DFT-r2SCAN gives the Zr_Ta defect in ScTa2Al4 (space group I4/mmm, #139) (1/8 substitution) a substitution energy E_sub of 0.14 eV. r2SCAN+rVV10+SOC predicts that Mo substituting for Ta (site 3 of 3) in Ta3WO6 (space group R3) (1 in 12) (remark: doubtful: the cells may differ in a second way, such as a distortion that only some of them made, so their differences needn't come from the stated change) has an electronic DOS in a window of about ±0.4 eV centered on the Fermi energy of 0.293 states/eV per atom. DFT-HSE06 predicts that the Cl_Se defect (5-fold site) in Ba2Se3 (space group I41md, #109) (1/18 substitution) has a calculated maximum gap around the Fermi energy of 1.655 eV and a calculated highest occupied to lowest unoccupied eigenvalue gap of 0.000 eV. DFT (LDA) gives Ba2TiSnO6 (space group Fm-3m, #225) (remark: doubtful: it includes the strain energy of another functional's geometry) a heat of formation of -3.03 eV atom⁻¹. PBEsol+U predicts that the In_Si defect in BaUSi2O8 (space group Cmcm, #63) (1/4 substitution) has a calculated maximum gap around the Fermi energy of 3.078 eV and a calculated highest occupied to lowest unoccupied eigenvalue gap of 0.000 eV. MS-PBEl gives InSn3Bi (space group P21/m) (remark: doubtful: it includes the strain energy of another functional's geometry) a heat of formation of 0.04 eV atom⁻¹. HSEsol gives a (10-10)-oriented surface of ZrPd4Al3 (space group R-3m, #166) (slab thickness = 3.8 Å) an electronic DOS in a window of about ±0.2 eV centered on the Fermi energy of 0.497 states/eV per atom. SevenNet-l3i5 (machine-learned potential) predicts that the Pt_Cr[0] defect in CrCoPt2 (space group P4/mmm, #123) (pure-element reservoirs, 32-atom supercell) has a ΔEf of 0.19 eV.